Computed values

When PtAgCu5Al (space group No. 160) is calculated with hybrid DFT (HSE06), the calculated electronic band gap is 0.00 eV. When TiP2S6 (space group No. 146) is calculated with EV93, the calculated electronic band gap is 1.48 eV. We ran HSEsol on La6GaSn2 (space group No. 189) and found that its calculated electronic band gap is 0.00 eV. When HfPt3Se8 (space group No. 12) is calculated with HSE12s+SOC, the calculated electronic band gap is 0.71 eV. We ran hybrid DFT (HSE06) on the (001) surface of NiAu2Sn4 (space group No. 12) (17.3-Å-thick slab) and found that its calculated electronic band gap is 0.00 eV. We ran DFT (PBEsol) on the (110) surface of Zr4VCN4 (space group No. 107) (9.0-Å-thick slab) and found that its calculated electronic band gap is 0.00 eV. We ran hybrid DFT (HSE06) on Ti3NbNi4 (space group No. 107) and found that its calculated electronic band gap is 0.00 eV. When the (110) surface of WMo2Cr (space group No. 123) (8.7-Å-thick slab) is calculated with DFT (PBEsol), the calculated electronic band gap is 0.00 eV. When the (11-20) surface of La2YSc (space group No. 160) (5.3-Å-thick slab) is calculated with hybrid DFT (HSE06), the calculated electronic band gap is 0.00 eV. When the (11-20) surface of CaAu2AgZn2 (space group No. 164) (8.9-Å-thick slab) is calculated with SG4, the calculated electronic band gap is 0.00 eV. When ordered Ga0.2In0.6Al0.2N (space group No. 44) is calculated with DFT (r2SCAN), the calculated electronic band gap is 0.65 eV. When the (100) surface of WNi3 (space group No. 139) (7.1-Å-thick slab) is calculated with DFT (PBEsol), the calculated electronic band gap is 0.00 eV. When ordered Ta0.5Nb1.5MnIn (space group No. 139) is calculated with DFT (PBEsol), the calculated electronic band gap is 0.00 eV. We ran DFT-LDA on Zr2Zn3Al2Sn (space group No. 22) and found that its calculated electronic band gap is 0.00 eV. When γ-CuTi-type TiAg is calculated with HISS, the calculated electronic band gap is 0.00 eV. We ran hybrid DFT (HSE06) on the (110) surface of HfRuSb (space group F-43m) (13.2 Å film) and found that its calculated electronic band gap is 0.00 eV. When the (100) surface of Ni3GeSe4 (space group No. 121) (13.4-Å-thick slab) is calculated with vdW-DF-cx, the calculated electronic band gap is 0.00 eV. We ran HISS on the (110) surface of Ra2LuMoO6 (space group No. 225) (8.9-Å-thick slab) and found that its calculated electronic band gap is 0.00 eV. When the (11-20) surface of PtAgCu2 (space group No. 166) (5.4-Å-thick slab) is calculated with BEEF-vdW, the calculated electronic band gap is 0.00 eV. When the (100) surface of ordered InP0.5As0.5 (space group No. 31) (10.6-Å-thick slab) is calculated with HISS, the calculated electronic band gap is 1.79 eV. We ran hybrid DFT (HSE06) on the (11-20) surface of ScSnO2 (space group No. 166) (4.8-Å-thick slab) and found that its calculated electronic band gap is 0.00 eV. We ran LDA (VWN) on a (001) slab of Pd2Al (thickness of about 15 Å, with substitution of the outermost Pd by Pt) and found that its calculated electronic band gap is 0.00 eV. When fluorite-type RaF2 is calculated with hybrid DFT (HSE06), the calculated electronic band gap is 7.89 eV. We ran DFT-LDA on CaZrO3 (space group No. 140) and found that its calculated electronic band gap is 3.71 eV.